DFT results

crystal; space group; case; expt.; functional; remark; result
Bi6Hf9Te16; No. 2; -; -; r2SCAN+rVV10; -; magnetic moment 0.00 μB per atom
B6Ba3Ca5N12Na2(10-1) surface; No. 10; -; -; r²SCAN; -; surface energy 1.09 J/m²
ZrNi3P3; I4/mmm; -; -; r²SCAN; -; formation energy -0.77 eV per atom
AsPPd; No. 60; -; AsPPd (phase not stated): band gap 0.45 eV; r²SCAN; -; theoretical band gap 0.00 eV
BeN2Sn; No. 33; -; -; r²SCAN; -; "density 5.91 g/cm³; cohesive energy 4.62 eV/atom"
magnesium pyrosulfate; No. 205; -; -; r²SCAN; -; formation energy -1.72 eV per atom
BBa12Pd23; No. 156; species: H2 O2; -; r²SCAN; -; "energy given off on taking up H2 1.13 eV per molecule; mass that the first step takes up as H2 0.04 %; energy given off on taking up O2 9.95 eV per molecule; mass that the first step takes up as O2 0.7 %"
F3K3O3TaTl; No. 107; -; -; DD-r2SCANH with spin-orbit coupling; -; excess of the least direct gap over the band gap by DD-r2SCANH 0.91 eV
Ni13Pd4PtIn6N4; P4/mmm; (101) surface, no spin; -; r²SCAN; -; surface energy 1.43 J/m²
PtSi2(011) surface; No. 58; slab: large; -; the study of adsorption in BEEF-vdW (on RPBE's structures); -; "spread of the adsorption energy of H over BEEF-vdW's ensemble 0.15 eV; spread of the adsorption energy of CO over BEEF-vdW's ensemble 0.12 eV; spread of the adsorption energy of H less that of CO over BEEF-vdW's ensemble 0.17 eV"
B6Bi2Hf4Na; No. 164; -; -; r²SCAN; -; magnetic moment 0.00 μB per atom
Ni11AuSn4Te8; P63/mmc; -; -; LDA; -; bulk modulus 78 GPa
S16V9; No. 6; -; -; r²SCAN; the magnetic order is undecided; "largest atomic moment 1.63 μB; magnetisation 0.00 T; lead of parallel spins over the best other order -5 meV per magnetic atom"
O6Sr4Ti; No. 167; -; -; r²SCAN; -; "shear modulus 59 GPa; Young's modulus 150 GPa"
CaSc2SiS2; Cmcm; -; -; r²SCAN; -; volume 19.5 Å³ per atom
C32Ti31Tm; No. 8; -; -; r²SCAN; -; volume 10.5 Å³ per atom